Simulation summary

We ran PBE on ordered Cd0.75Zn0.25O in P-43m and found that its calculated density is 6.138 g/cm3, its nearest-neighbor distance averaged over all atoms is 2.096 Å, its lattice constant a is 5.016 Å and its average O-site bond length (4 nearest neighbors) is 2.176 Å. When Hf4S5Te3 in Cm is calculated with PBEsol, the calculated density is 6.999 g/cm3, the nearest-neighbor distance averaged over all atoms is 2.606 Å, the lattice constant a is 12.76 Å, the lattice parameter b is 7.528 Å, the c-axis length is 7.604 Å and the lattice parameter β (conventional cell) is 125.3 deg. We ran PBE on AgAuB4C4 in P2/m and found that its calculated density is 5.574 g/cm3, its nearest-neighbor distance averaged over all atoms is 1.690 Å, its lattice constant a is 4.654 Å, its lattice parameter b is 2.740 Å, its c-axis length is 9.255 Å and its lattice parameter β (conventional cell) is 90.16 deg. We ran PBE+D3(BJ) on W2Nb2S3Se5 in Pm and found that its calculated density is 7.407 g/cm3, its nearest-neighbor distance averaged over all atoms is 2.473 Å, its lattice constant a is 5.719 Å, its lattice parameter b is 3.302 Å, its c-axis length is 12.40 Å and its lattice parameter β (conventional cell) is 91.31 deg.